Computed values

TiCoGa4Ge (P4/mmm), (112) surface, no spin; r²SCAN; γ_surf 0.75 J m-2
ordered CdTe0.5S0.5 (R3m, No. 160); r²SCAN; bulk modulus 47 GPa
BaY3Pt4 (Pmn2_1, No. 31); r²SCAN; average volume per atom 23.8 Å3/atom
Y6In2N (Fm-3m); r2SCAN+rVV10; bulk modulus 65 GPa
Cu2BeSiSe2S2 (C2, No. 5); HSE; enthalpy of formation -0.62 eV/atom
RbSr3N8 (P4/nmm, No. 129); HSE; computed energy gap 0.00 eV
CaGe2As2 (R-3m, No. 166); r2SCAN+rVV10; shear modulus 46 GPa; tensile modulus 108 GPa
CaIr2B2 (Fddd, No. 70), (101) surface; r2SCAN+rVV10; work function 4.49 eV
skutterudite Sn3Ir2Se3; r2SCAN+rVV10; shear modulus 62 GPa; tensile modulus 156 GPa
NaLiTlMgSbSe4 (R3m, No. 160); r²SCAN; enthalpy of formation -0.95 eV/atom
BiAs3O9 (Cc, No. 9); r²SCAN; stabilisation energy of the self-trapped hole relative to the delocalised hole 0.61 eV; STH level depth 1.43 eV
AlSCl (P-3m1, No. 164); optB86b-vdW; magnetic moment 0.00 μB/atom
LaFeGe2O7 (P3_221, No. 154); r2SCAN+U; computed energy gap 3.25 eV
GdAl (Pbcm, No. 57), (120) surface; r²SCAN; γ_surf 1.25 J m-2
Na14Cd3Sb4O20 (P1, No. 1); r²SCAN; computed energy gap 2.50 eV
Nb24As17S10 (Cm); r²SCAN; mass per unit volume 7.10 g/cc; energy relative to competing phases 58 meV per atom; E_coh per atom 5.48 eV/atom; total DOS at the Fermi energy 0.21 per eV per atom